Calculated properties

Calculations on BaSn3S6 (P21/m, no. 11) with r2SCAN+rVV10 yield a shear modulus μ of 25.6 GPa, a Young's modulus (Y) of 65.7 GPa, a negative ratio of transverse to axial strain of 0.28, a crystallographic density Dx of 4.66 g/cc, an inverse volume compressibility of 50.5 GPa and a universal anisotropic index of 0.56.